Simulation summary

Within rVV10, fluorine (P2_1/c, monoclinic) is found to have a lattice constant c of 5.646 Å, a density of 2.250 g/cm³, a mean distance to the nearest neighbour of 1.440 Å and a β of the conventional cell of 120.3 °. As measured, F2 (solid) has a density of 1.9 g/cm³.

AlLuLa2S6 (R3, rhombohedral) was studied in MACE-MPA-0 (machine-learned potential), where its lowest optical phonon at the zone centre (negative if imaginary) equals 75.12 cm⁻¹.

Within PET-OMat-S (machine-learned potential), Co4Al3Si (P4/mmm) is found to have a shear modulus (Hill average) of 84.66 GPa, a Young's modulus (Hill average) of 220.0 GPa, an elastic constant C11 of 256.4 GPa, an elastic constant C12 of 147.5 GPa, an elastic constant C13 of 154.0 GPa and an elastic constant C33 of 223.2 GPa.

Within SCAN+rVV10, SnAlAg2 (P4/mmm, tetragonal) is found to have a density of states within about 0.2 eV of the Fermi level of 0.292 states/eV per atom.

Within HSE06, half-Heusler PtMgSb (F-43m, cubic) (ε_biax = +0.5% in the (110) plane) (remark: without LO-TO splitting) is found to have a highest zone-center phonon frequency of 240 cm⁻¹.

Within HSEsol+SOC, V2Al (I4/mmm) is found to have a volume of 13.6 Å³ per atom.

Within PET-OMat-S (machine-learned potential), MoMgN2 (P6_3mc, hexagonal) (remark: without LO-TO splitting) is found to have a highest zone-center phonon frequency of 787 cm⁻¹.

Within PET-MAD-S 1.6 (machine-learned potential), ordered In0.2Ga0.4Al0.4As (Imm2, orthorhombic) is found to have a lowest optical phonon at the zone centre (negative if imaginary) of 52.55 cm⁻¹, a mean lattice thermal conductivity at 300 K of 19.62 W/(m K) and a mean lattice thermal conductivity at 300 K with a single isotope of each element of 19.78 W/(m K).